r2SCAN+U+rVV10 predicts that AgBr<sub>8</sub>Cu<sub>2</sub>K<sub>3</sub> [P-3m1, trigonal] has a 4p-projected electron count per Br site in the occupied bands of 5.6 and an occupied Br 4p band center relative to the Fermi level of -2.20 eV.

r2SCAN shifted to the HSE06 gap gives Ag<sub>2</sub>AsO<sub>6</sub>V [P-1, triclinic] a refractive index n (λ → ∞) of 2.14, an optical dielectric constant of 4.60, a real part of the complex refractive index at 589 nm of 2.25, a long-wavelength Δn of 0.187, a Δn(589 nm) of 0.227 and an Abbe number (ν<sub>d</sub>) of 13.

r2SCAN+U predicts that CuO<sub>14</sub>S<sub>2</sub>Sm<sub>2</sub>Te<sub>2</sub> [P-1, triclinic] (remark: 4f levels left out) has an energy above hull (E<sub>hull</sub>) of 0.0 meV per atom, a density ρ of 5.20 g cm⁻³, a net magnetisation without the 4f contribution of 0.00 μB per formula unit and an energy of formation including the spin-orbit interaction of -2.075 eV per atom.

r2SCAN+U gives Sr2InWO6 [P21/c] an elastic stiffness constant C<sub>11</sub> of 240 GPa, an elastic stiffness constant C<sub>12</sub> of 123 GPa, an elastic stiffness constant C<sub>13</sub> of 121 GPa, an elastic stiffness constant C<sub>22</sub> of 226 GPa, an elastic stiffness constant C<sub>23</sub> of 106 GPa and an elastic stiffness constant C<sub>33</sub> of 259 GPa.